Computed values

- t-ZrO2:Y (P42/nmc) with 12.5% Y on the cation sublattice and 3.12% charge-compensating V_O on the O sublattice, epitaxially strained to the (111) plane of the polar phase at 0% biaxial strain, in its own lowest-energy orientation, single Zr28Y4O62 SQS: r2SCAN+rVV10 (remark: this method missed its lab check; a more distorted form of the stress-free polar phase is lower) film energy relative to the polar orthorhombic phase (Pca2_1) film -47.5 meV per formula unit